We ran MACE-MPA-0 (machine-learned potential) on a neutral As vacancy (site 3 of 6) in InGaAs2 in P3m1 (48-atom cell, from the pure elements) and found that its formation energy is 2.40 eV. When a neutral Se interstitial in β-GaSe in P63/mmc (32-atom cell, Ga-rich) is calculated with PBE+D3(BJ), the formation energy is 1.99 eV.